We ran DFT (PBEsol) on a single Sb atom adsorbed at the B step edge (triangular microfacet) of Au(111) (remark: not checked against measurements) and found that its E_ads at the step foot (vs. free atom, negative = bound) is -4.084 eV.